r2SCAN on r2SCAN+rVV10 geometries run on dried a-SiO₂ slab with a free OH coverage of 1.4 nm⁻² and strained Si exposed at the surface, N atom (in H6NSi2; bonded to 2 Si, and to Si of the surface) of reacted trisilylamine (split into H6NSi2 (on Si) and SiH3 (on O)), adsorption density 0.69 nm⁻² (remark: one small patch, and a learned potential made the glass; the surface is metastable, as it has a lower form; other products may be lower) finished: Bader charge of N (ground state) = -2.31 e, Bader charge of N (with the core hole, counting its charge) = -1.72 e, adsorbate's gain of Bader electrons with the core hole (which overstates the charge transfer) = 0.18
r2SCAN run on wurtzite GaN, nitrogen vacancy defect neighboring substitutional tin on the gallium site, charge +2, atom: N with 3 Ga at 1.96 to 1.97 Å and 1 Sn at 2.10 Å, 2.1 Å from the defect (remark: the vacancy's electrons may be shared out unevenly) finished: Bader charge of N (ground state) = -1.59 e, change in the Bader charge of N (from the perfect crystal) = 0.02 e
r2SCAN run on β-Si₃N₄, substitutional carbon on the nitrogen site neighboring substitutional aluminum on the silicon site, q = 0, N site (3 × Si, 1.73 Å) finished: Bader charge of N (one atom 2.1 Å from the defect's centre) = -2.31 e, Bader charge of N (one atom 2.2 Å from the defect's centre) = -1.90 e, Bader charge of N (one atom 2.3 Å from the defect's centre) = -2.32 e, Bader charge of Si (mean over 2 atoms 2.4 Å from the defect's centre) = 3.00 e, Bader charge of N (one atom 2.5 Å from the defect's centre) = -2.32 e, Bader charge of Si (one atom 2.7 Å from the defect's centre) = 3.05 e
r2SCAN on r2SCAN+rVV10 geometries run on adsorbate-free Cu (111) facet, N atom (in C6H18N3Ti; bonded to 2 C and Ti; one of 3 alike) of the adsorbed product of the step Ti(NMe2)4 → Ti(NMe2)3* + NMe2*, adsorption density 1.14 nm⁻² (remark: the product may have lower forms) finished: Bader charge of N (ground state) = -1.24 e, Bader charge of N (with the core hole, counting its charge) = -1.19 e, adsorbate's gain of Bader electrons with the core hole (which overstates the charge transfer) = 0.67
r2SCAN on r2SCAN+rVV10 geometries run on adsorbate-free Ir (111) facet, N atom (bonded to H, and to 3 Ir of the surface) of intact adsorbed NH, adsorption density 0.98 nm⁻² finished: Bader charge of N (ground state) = -1.01 e, Bader charge of N (with the core hole, counting its charge) = -1.10 e, adsorbate's gain of Bader electrons with the core hole (which overstates the charge transfer) = 0.92
r2SCAN run on c-BN, substitutional copper on the boron site, in the q = -2 charge state finished: Bader charge of N (mean over 4 atoms 1.8 Å from the defect's centre) = -2.20 e, Bader charge of B (mean over 12 atoms 2.6 Å from the defect's centre) = 2.23 e
r2SCAN on r2SCAN+rVV10 geometries run on bare CoSi₂(111) slab whose topmost trilayer is Si–Co–Si, N atom (in C6H18N3Si; bonded to 2 C and Si) of reacted SiH(NMe2)3 (split into C6H18N3Si (on Co and Si) and H (on Co)), adsorption density 0.91 nm⁻² (remark: other products may be lower; the hole is probably overscreened in this small cell) finished: Bader charge of N (with the core hole, counting its charge) = -1.32 e, adsorbate's gain of Bader electrons with the core hole (which overstates the charge transfer) = 0.57
r2SCAN run on Al (#225), nitrogen interstitial, energetically preferred site, N with 4 neighboring Al finished: Bader charge of N = -2.45 e, Bader volume of N = 14.9 Å³
r2SCAN run on Si2N2O (Cmc21), N on O's site next to a vacancy of O, charge +1, atom: N with 3 Si at 1.65 to 1.76 Å, 2.7 Å from the defect finished: Bader charge of N (ground state) = -2.29 e, change in the Bader charge of N (from the perfect crystal) = 0.02 e
r2SCAN on r2SCAN+rVV10 geometries run on ruthenium (0001) bearing a complete H adlayer in the fcc positions, N atom (in C6H19N2Si, which has no bond to the surface; bonded to 2 C and Si) of reacted SiMe2(NMe2)2 (turned into C6H19N2Si (with H from the slab, with no bond to the surface)), adsorption density 0.99 nm⁻² (remark: other products may be lower) finished: Bader charge of N (ground state) = -1.60 e
r2SCAN (VASP) run on GaAs (#216), N_As at the (110) APB, laterally displaced from the ideal structure, net charge 0 e (e > 0) finished: Bader charge of N (on the site nearest the fault plane) = -1.3 e, shortest N-As distance (on the site nearest the fault plane) = 2.028 Å, displacement of N off its site (on the site nearest the fault plane) = 0.05 Å, Bader charge of N (far from the fault) = -1.3 e, shortest N-Ga distance (far from the fault) = 2.071 Å, displacement of N off its site (far from the fault) = 0.01 Å
r2SCAN on r2SCAN+rVV10 geometries run on gaseous N,N'-diisopropylacetamidine (HiPr-amd), N atom (bonded to H and 2 C), free molecule finished: Bader charge of N (ground state) = -1.28 e, Bader charge of N (with the core hole, counting its charge) = -1.22 e
r2SCAN on r2SCAN+rVV10 geometries run on Cl/Si(100)-(2×1) (1 ML, one Cl per dimer atom), N atom (in C4H12N2Sn; bonded to 2 C and Sn; N-C 1.45 Å, N-Sn 2.02 Å) of reacted Sn(NMe2)4 (split into C4H12Cl2N2Sn (with Cl2 from the slab, with no bond to the surface) and 2 × C2H6N (on Si)), adsorption density 0.85 nm⁻² (remark: other products may be lower) finished: Bader charge of N (ground state) = -1.29 e, Bader charge of N (with the core hole, counting its charge) = -1.19 e, adsorbate's gain of Bader electrons with the core hole (which overstates the charge transfer) = 0.27
r2SCAN on r2SCAN+rVV10 geometries run on bare monoclinic-phase HfO₂ (1̄11) substrate, N atom (in C4H10N; bonded to H and C, and to Hf of the surface) of reacted SiH2(NHtBu)2 (split into C4H12NSi (on Hf and O) and C4H10N (on Hf)), adsorption density 0.76 nm⁻² (remark: other products may be lower) finished: Bader charge of N (ground state) = -1.32 e, Bader charge of N (with the core hole, counting its charge) = -1.24 e, adsorbate's gain of Bader electrons with the core hole (which overstates the charge transfer) = 0.28
r2SCAN on r2SCAN+rVV10 geometries run on adsorbate-free Rh (111) facet, N atom (bonded to 2 N, and to Rh of the surface) of intact adsorbed benzotriazole, adsorption density 1.01 nm⁻² finished: Bader charge of N (ground state) = -0.21 e, Bader charge of N (with the core hole, counting its charge) = -0.42 e, adsorbate's gain of Bader electrons with the core hole (which overstates the charge transfer) = 0.91
r2SCAN (VASP) run on SiC (P63mc), N on Si's site at the single Shockley stacking fault (3,1) on (0001), 4H polytype, Zhdanov numbers counted towards the Si face, charge +1 finished: Bader charge of N (on the site nearest the fault plane) = -0.6 e, shortest N-C distance (on the site nearest the fault plane) = 1.685 Å, displacement of N off its site (on the site nearest the fault plane) = 0.00 Å, Bader charge of N (far from the fault) = -0.6 e, shortest N-C distance (far from the fault) = 1.679 Å, displacement of N off its site (far from the fault) = 0.01 Å
r2SCAN on r2SCAN+rVV10 geometries run on bare AlN (101̄0) substrate, surface N atom (bonded to H and 3 Al; level with the adsorbate-free surface's top heavy atom) beside reacted H2O (split into OH (on Al) and H (on N)), adsorption density 1.08 nm⁻² (remark: other products may be lower) finished: Bader charge of N (ground state) = -2.03 e, Bader charge of N (with the core hole, counting its charge) = -1.59 e
r2SCAN on r2SCAN+rVV10 geometries run on gaseous trimethylamine (NMe3), N atom (bonded to 3 C), isolated molecule finished: Bader charge of N (ground state) = -1.12 e, Bader charge of N (with the core hole, counting its charge) = -1.13 e
r2SCAN on r2SCAN+rVV10 geometries run on pristine NiSi(010) in the Pnma setting with b as the smallest lattice parameter, N atom (bonded to 2 Si and 2 Ni of the surface) of reacted NO (split into N (on Ni and Si) and O (on Si)), adsorption density 0.89 nm⁻² (remark: the thin slab distorts; the surface is metastable, as it has a lower form; other products may be lower) finished: Bader charge of N (ground state) = -1.94 e, Bader charge of N (with the core hole, counting its charge) = -1.60 e, adsorbate's gain of Bader electrons with the core hole (which overstates the charge transfer) = 0.67
r2SCAN on r2SCAN+rVV10 geometries run on Mo(110), with half a layer of O in threefold hollows (2×1), N atom (bonded to 2 C and Zr; one of 2 alike) of intact adsorbed Zr(NMe2)4, coverage 0.89 per nm² (remark: partly dissociated, with a bond stretched by over 18%; the hole is probably overscreened in this small cell) finished: Bader charge of N (with the core hole, counting its charge) = -1.20 e, adsorbate's gain of Bader electrons with the core hole (which overstates the charge transfer) = 0.50
r2SCAN on r2SCAN+rVV10 geometries run on bare RuAl (110) substrate, N atom (bonded to H and 2 C, and to Ru of the surface) of intact adsorbed HNMe2, adsorption density 1.00 nm⁻² finished: Bader charge of N (ground state) = -1.11 e, Bader charge of N (with the core hole, counting its charge) = -1.18 e, adsorbate's gain of Bader electrons with the core hole (which overstates the charge transfer) = 0.39
r2SCAN on r2SCAN+rVV10 geometries run on bare C54-TiSi2(001), N atom (bonded to N, and to Si and 2 Ti of the surface; one of 2 alike) of intact adsorbed N2, coverage 0.64 per nm² (remark: the thin slab distorts; the surface is metastable, as it has a lower form; a bond of the surface opens) finished: Bader charge of N (ground state) = -1.28 e, Bader charge of N (with the core hole, counting its charge) = -1.14 e, adsorbate's gain of Bader electrons with the core hole (which overstates the charge transfer) = 0.71
r2SCAN run on NiAl (Pm-3m), N off-centre on a vacant Ni site, CsCl type structure, 108-site supercell finished: Bader charge of N = -2.23 e, shortest N-Ni distance = 1.92 Å, displacement of N off the lattice site = 1.24 Å, coordination number of N = 5, relaxation volume = 1.5 Å³, lowest principal value of the elastic dipole tensor = 0.7 eV
r2SCAN run on orthorhombic-phase Hf₀.₅Zr₀.₅O₂ with TiN(111) top and bottom electrodes, N atom (bonded to 6 Ti at 2.05 to 2.15 Å; 1.2 Å into the electrode from the electrode's outer plane that the polarization points away from) in a stack (remark: one small model of the interface; the stack's own moments are left out) finished: Bader charge of N (ground state) = -1.88 e